First-principles data

We ran HSE06@PBE on the calcium fluoride (010) surface (space group Pnma) (5.3 Å thick) and found that its electron affinity χ is 1.3 eV.
When the AuGa (001) surface (space group Pnma) (9.4 Å thick) is calculated with PET-MAD-S 1.6 (machine-learned potential), the surface energy is 0.9 J m⁻².
We ran PET-OMAD-S (machine-learned potential) on TaNbW$_2$As$_8$ (space group Cm) and found that its mean atomic volume is 17 A^3/atom.
When a neutral Yb vacancy in YbC6 (space group P63/mmc) (56-atom cell) is calculated with PBEsol, the average outward displacement of the defect's nearest neighbors is 0.003 Å and the displacement d$_{max}$ of the most displaced host atom is 0.138 Å.
We ran PET-MAD-S 1.6+D3(BJ) (machine-learned potential) on a sheet of HfSSe (space group P3m1) (1-layer) and found that its E$_{form}$ is -1.6 eV per atom.
When YNbO4 (space group P21) is calculated with PBEsol, the mean separation ⟨d⟩ between niobium and its 7 closest neighbors is 2.062 Å.
When CuAu-ordered Ga$_2$SbAs is calculated with LDA (remark: doubtful), the average DOS within approximately ±0.4 eV of the Fermi level is 0.032 states/eV per atom.
We ran PBE on the RuNiGe$_2$ (001) surface (space group P2$_1$) (9.5 Å thick) (remark: doubtful: it includes the strain energy of another functional's geometry) and found that its surface energy is 1.8 J m⁻².
We ran HSEsol on the hafnium titanate (110) surface (space group I4$_1$md) (9.4 Å thick) and found that its calculated energy gap is 4.6 eV. When HfTiO4 (orthorhombic, Pbcn) is measured, the optical gap is 3.42 eV (film, annealed, indirect allowed transition, XPS Hf:Ti 0.38:0.62, optical absorption).
When a neutral As$_\text{Ga}$ center (next to 3 As and 1 P) in Ga$_2$AlP$_2$As (space group P3m1) (24-atom supercell, referenced to the pure elements) is calculated with PBE+D3 (remark: doubtful: it includes the strain energy of another functional's geometry), the ΔE$_f$ is 2.1 eV.
We ran SevenNet-l3i5+D3(BJ) (machine-learned potential) on a neutral V$_\text{Mo}$ center (next to 3 S and 3 Se) in Mo$_2$SSe$_3$ (space group P3m1) (24-atom supercell, referenced to the pure elements) and found that its ΔE$_f$ is 4.2 eV.
When a La$_\text{Zr}$ center in BaSrHfZrO$_6$ (space group P4/mmm) (1 out of 4) is calculated with WC (remark: doubtful: the moment doesn't fit the electron count, so bands are partly filled on this k-mesh), the net magnetic moment of the simulation cell (spin only) is 0.556 Bohr magnetons and the largest local magnetic moment (spin contribution) is 0.091 Bohr magnetons.
When VNbO4 (space group Pmma) is calculated with PBEsol+U, the calculated energy gap is 0.3 eV.
When the Ti$_3$MoN$_2$ (100) surface (space group Imm2) (6.3 Å thick) is calculated with PBEsol (remark: doubtful: it includes the strain energy of another functional's geometry), the surface energy is 2.2 J m⁻².
We ran r²SCAN+D4 on rhombohedral Sb2SSeTe (space group R3m) (remark: doubtful: it includes the strain energy of another functional's geometry) and found that its E$_{form}$ is -0.2 eV per atom.
When Si substituting for N (site 2 of 2) in B3N2P (space group R32) (1 in 12) is calculated with PBE+D3(BJ) (remark: doubtful), the net magnetic moment of the simulation cell (spin only) is 0.481 Bohr magnetons and the largest local magnetic moment (spin contribution) is 0.046 Bohr magnetons.
We ran r²SCAN on a neutral Nb interstitial in LaNbO4 (space group I41/a) (24-atom cell, from the pure elements) and found that its ΔE$_f$ is 3.0 eV.
We ran r²SCAN+D3(BJ) on the anatase-type iridium dioxide (110) surface (4.1 Å thick) and found that its surface energy is 2.3 J m⁻².
When a sheet of AuHO$_2$ (space group Pmn2$_1$) (3L) is calculated with rVV10 (remark: doubtful), the ionisation energy is 6.7 eV.
When LuAlTa2O8 (space group Immm) is calculated with PBEsol, the B$_0$ is 199 GPa.
We ran PBEsol on a neutral N interstitial in Mo3Ag (space group P2/m) (24-atom cell) and found that its average DOS within approximately ±0.4 eV of the Fermi level is 0.693 states/eV per atom.
We ran rSCAN on the SnGe$_2$SeTe$_2$ (11-20) surface (space group P3m1) (4.2 Å thick) and found that its calculated energy gap is 1.0 eV.
When a neutral Cu$_\text{i}$ center in copper (space group Fm-3m) (27-atom supercell, referenced to the pure elements) is calculated with r²SCAN, the ΔE$_f$ is 4.9 eV.
We ran PBEsol on ZnAg$_5$Sb$_2$ (space group Cm) (intermediate pair) and found that its average DOS within approximately ±0.4 eV of the Fermi level is 0.317 states/eV per atom.
When a sheet of H5As3O10 (space group P-1) (1 layer) is calculated with HSE06@PBE, the ionisation energy is 9.2 eV.
When Al3P2As (space group C222) is calculated with LAK, the calculated width of the largest electronic gap close to E$_F$ is 2.103 eV and the calculated HOMO-LUMO gap is 2.103 eV.
When the magnesium tantalate (100) surface (space group P4$_2$/mnm) (7.1 Å thick) is calculated with MACE-MPA-0 (machine-learned potential), the surface energy is 1.0 J m⁻².
When ZrTiSi$_2$ (space group Pmn2$_1$) is calculated with rev-vdW-DF2, the average DOS within approximately ±0.2 eV of the Fermi level is 0.284 states/eV per atom.
When a (100) film of SnGeSiN$_4$ (thickness t ≈ 14 Å (ordered-cell indices), Pb substitution at the outermost Sn sites) is calculated with PBE, the ionisation energy is 5.2 eV.
We ran vdW-DF2 on a neutral C$_\text{i}$ center in SnSi$_4$C$_5$ (space group R3m) (30-site supercell) and found that its net magnetic moment of the simulation cell (spin only) is 2 Bohr magnetons and its largest local magnetic moment (spin contribution) is 0.718 Bohr magnetons.
We ran LDA on the ScPdZnAl (110) surface (space group F-43m) (11.3 Å thick) and found that its average DOS within approximately ±0.2 eV of the Fermi level is 0.536 states/eV per atom.
We ran LDA on the SnGe$_4$Se$_2$Te$_3$ (010) surface (space group Cm) (8.2 Å thick) (remark: doubtful: it includes the strain energy of another functional's geometry) and found that its surface energy is 0.4 J m⁻².